1. rhombohedral Fe17Y2: r2SCAN+DMFT at 600 K with a fixed double counting, paramagnetic, with an assumed rate for phonons ρ(T = 600 K) calculated within DMFT 98 uOhm cm
2. Mn4Fe3Al (space group Immm): r2SCAN+DMFT at 600 K with a fixed double counting, paramagnetic, with an assumed rate for phonons ρ(T = 600 K) calculated within DMFT 112 uOhm cm, paramagnetic DMFT Seebeck coefficient at 600 K -2 μV/K
3. Co4Fe (space group No. 87), double counting: fixed, bands: r2scan, kelvin: 600: r2SCAN+DMFT at 600 K with a fixed double counting, paramagnetic, with an assumed rate for phonons ρ(T = 600 K) calculated within DMFT 29 uOhm cm
4. Co3GaGd3 (space group No. 63): r2SCAN+DMFT at 600 K with a fixed double counting, paramagnetic, with an assumed rate for phonons (remark: with mostly assumed scattering) ρ(T = 600 K) calculated within DMFT 91 uOhm cm, DMFT Seebeck coefficient at 600 K -28.7 μV/K
5. B4MnW3 (space group No. 25): r2SCAN+DMFT at 600 K with a fixed double counting, paramagnetic, with an assumed rate for phonons ρ(T = 600 K) calculated within DMFT 66 uOhm cm, DMFT Seebeck coefficient at 600 K 1.9 μV/K
6. CoMn6Ru (space group No. 65): r2SCAN+DMFT at 600 K with a fixed double counting, paramagnetic, with an assumed rate for phonons ρ(T = 600 K) calculated within DMFT 102 uOhm cm, paramagnetic DMFT Seebeck coefficient at 600 K 0.0 μV/K
7. Fe2Ge2Nd (space group No. 139): r2SCAN+DMFT at 600 K with a fixed double counting, paramagnetic, with an assumed rate for phonons ρ(T = 600 K) calculated within DMFT 171 uOhm cm
8. B4Co3Fe (space group No. 6): r2SCAN+DMFT at 600 K with a fixed double counting, paramagnetic, with an assumed rate for phonons (remark: with mostly assumed scattering) ρ(T = 600 K) calculated within DMFT 186 uOhm cm
9. FeZn (space group No. 123): r2SCAN+DMFT at 600 K with a fixed double counting, paramagnetic, with an assumed rate for phonons ρ(T = 600 K) calculated within DMFT 111 uOhm cm, DMFT Seebeck coefficient at 600 K -4.1 μV/K
10. Mn3Ru13 (space group No. 38): r2SCAN+DMFT at 600 K with a fixed double counting, paramagnetic, with an assumed rate for phonons ρ(T = 600 K) calculated within DMFT 20 uOhm cm, DMFT Seebeck coefficient at 600 K -5.2 μV/K
11. Mn3Rh13 (space group No. 229), double counting: fixed, bands: r2scan, kelvin: 600: r2SCAN+DMFT at 600 K with a fixed double counting, paramagnetic, with an assumed rate for phonons ρ(T = 600 K) calculated within DMFT 32.1 uOhm cm, paramagnetic DMFT Seebeck coefficient at 600 K -2 μV/K
12. hexagonal FeGe (space group No. 191): r2SCAN+DMFT at 600 K with a fixed double counting, paramagnetic, with an assumed rate for phonons ρ(T = 600 K) calculated within DMFT 99 uOhm cm
13. Heusler Co2MnSi (space group No. 225): r2SCAN+DMFT at 600 K with a fixed double counting, paramagnetic, with an assumed rate for phonons ρ(T = 600 K) calculated within DMFT 170 uOhm cm, DMFT Seebeck coefficient at 600 K -25.2 μV/K
14. Co8Hf3Sc (space group No. 160): r2SCAN+DMFT at 600 K with a fixed double counting, paramagnetic, with an assumed rate for phonons (remark: with mostly assumed scattering) ρ(T = 600 K) calculated within DMFT 63 uOhm cm, DMFT Seebeck coefficient at 600 K -18.8 μV/K
15. Mn3Fe3Ga2 (space group Pmmm): r2SCAN+DMFT at 600 K with a fixed double counting, paramagnetic, with an assumed rate for phonons ρ(T = 600 K) calculated within DMFT 142 uOhm cm, paramagnetic DMFT Seebeck coefficient at 600 K 0.0 μV/K
16. full-Heusler Co2GaMn, double counting: fixed, bands: r2scan, kelvin: 600: r2SCAN+DMFT at 600 K with a fixed double counting, paramagnetic, with an assumed rate for phonons ρ(T = 600 K) calculated within DMFT 181.9 uOhm cm, paramagnetic DMFT Seebeck coefficient at 600 K 4 μV/K
17. B2CoMn (space group No. 26): r2SCAN+DMFT at 600 K with a fixed double counting, paramagnetic, with an assumed rate for phonons ρ(T = 600 K) calculated within DMFT 117 uOhm cm
18. MnCo4Ga5 (space group P4/mmm): r2SCAN+DMFT at 600 K with a fixed double counting, paramagnetic, with an assumed rate for phonons ρ(T = 600 K) calculated within DMFT 123 uOhm cm
19. ThCo2Ge2 (space group I4/mmm): r2SCAN+DMFT at 600 K with a fixed double counting, paramagnetic, with an assumed rate for phonons (remark: with mostly assumed scattering) ρ(T = 600 K) calculated within DMFT 61 uOhm cm
20. B2Fe5Y (space group No. 123), double counting: fixed, bands: r2scan, kelvin: 600: r2SCAN+DMFT at 600 K with a fixed double counting, paramagnetic, with an assumed rate for phonons ρ(T = 600 K) calculated within DMFT 97 uOhm cm, paramagnetic DMFT Seebeck coefficient at 600 K -4 μV/K
21. Fe3Sc2Si (space group No. 194): r2SCAN+DMFT at 600 K with a fixed double counting, paramagnetic, with an assumed rate for phonons ρ(T = 600 K) calculated within DMFT 133 uOhm cm
22. Cr3Pt5 (space group No. 65): r2SCAN+DMFT at 600 K with a fixed double counting, paramagnetic, with an assumed rate for phonons ρ(T = 600 K) calculated within DMFT 70 uOhm cm, DMFT Seebeck coefficient at 600 K 1.5 μV/K
23. Co2In4Sc3 (space group No. 174): r2SCAN+DMFT at 600 K with a fixed double counting, paramagnetic, with an assumed rate for phonons (remark: with mostly assumed scattering) ρ(T = 600 K) calculated within DMFT 107 uOhm cm, DMFT Seebeck coefficient at 600 K -22.3 μV/K
24. CoNd2S (space group No. 63): r2SCAN+DMFT at 600 K with a fixed double counting, paramagnetic, with an assumed rate for phonons (remark: with mostly assumed scattering) ρ(T = 600 K) calculated within DMFT 66 uOhm cm, DMFT Seebeck coefficient at 600 K -17.2 μV/K
25. TaFeB3 (space group Cmcm): r2SCAN+DMFT at 600 K with a fixed double counting, paramagnetic, with an assumed rate for phonons (remark: with mostly assumed scattering) ρ(T = 600 K) calculated within DMFT 76 uOhm cm
26. CoGaMn2 (space group No. 44): r2SCAN+DMFT at 600 K with a fixed double counting, paramagnetic, with an assumed rate for phonons ρ(T = 600 K) calculated within DMFT 173 uOhm cm, DMFT Seebeck coefficient at 600 K -4.4 μV/K
27. Mn3Al2B2 (space group Cmmm): r2SCAN+DMFT at 600 K with a fixed double counting, paramagnetic, with an assumed rate for phonons ρ(T = 600 K) calculated within DMFT 161 uOhm cm
28. Hf2ReMn3 (space group P63/mmc): r2SCAN+DMFT at 600 K with a fixed double counting, paramagnetic, with an assumed rate for phonons ρ(T = 600 K) calculated within DMFT 83 uOhm cm, paramagnetic DMFT Seebeck coefficient at 600 K -1 μV/K
29. Co8N (space group No. 225): r2SCAN+DMFT at 600 K with a fixed double counting, paramagnetic, with an assumed rate for phonons ρ(T = 600 K) calculated within DMFT 48 uOhm cm
30. Ba3O9Ru2Zr (space group No. 194): r2SCAN+DMFT at 600 K, paramagnetic, with an assumed rate for phonons ρ(T = 600 K) calculated within DMFT 2830 uOhm cm, DMFT Seebeck coefficient at 600 K 21.8 μV/K
31. Fe6Ge6Tb (space group No. 63): r2SCAN+DMFT at 600 K with a fixed double counting, paramagnetic, with an assumed rate for phonons ρ(T = 600 K) calculated within DMFT 117 uOhm cm
32. B6Co19Pr5 (space group No. 191): r2SCAN+DMFT at 600 K with a fixed double counting, paramagnetic, with an assumed rate for phonons ρ(T = 600 K) calculated within DMFT 104 uOhm cm